| Crystal | Case | Method | Remark | Result |
|---|---|---|---|---|
| pristine TiN(100) | isopropanol adsorbed, 1.16 nm² cell | r2SCAN+rVV10 | its electronic state is in doubt | minimum O(molecule)–Ti(surface) distance 2.26 Å; minimum H(molecule)–N(surface) distance 2.25 Å; Bader net charge of the adsorbate -0.03 e |
| OH-terminated amorphous TiO2 (4.1 OH nm⁻²) | tricarbonyl(trimethylenemethane)ruthenium adsorbed on a full inhibitor layer of acetylacetone (enol) (bound by Hacac + OH* → C5H7O2* + H2O; 2.0 per nm²), less one molecule per cell,, 1.46 nm² cell | r2SCAN+rVV10 | one patch of a glass that a learned potential made | minimum O(molecule)–Ti(surface) distance 3.26 Å; precursor Ru height above the top non-hydrogen atom of the undisturbed layer -0.9 Å; Bader net charge of the adsorbate -0.01 e |